TaN (P-62m), dissolved Mn, rich limits set by the pure elements or spontaneous vacancies, ignoring other compounds; optB86b-vdW on r2SCAN geometries (remark: the same calculation in r2SCAN missed its lab check; may not be converged with the cell's size; this route is in doubt); equilibrium activation energy Q for diffusion via Ta vacancies in the Ta-rich limit, measured from its lowest-energy site: 7.28 eV; equilibrium activation energy Q for diffusion via Ta vacancies in the N-rich limit, measured from its lowest-energy site: 4.60 eV